interstitial O near the interface of amorphous Al2O3 on bixbyite In2O3(001), 2.7 Å into the amorphous Al2O3 from interface 2, bonded to 1 Al + 1 In + 1 O at charge +2, bonded to 3 Al at charge -2 by HISS (remark: one site in one model; not converged with the cell's size; its depth differs with its charge; the same calculation in HSE06 missed its lab check) -> (+2/0) charge-transition level measured from the valence-band top of bixbyite In2O3 1.73 eV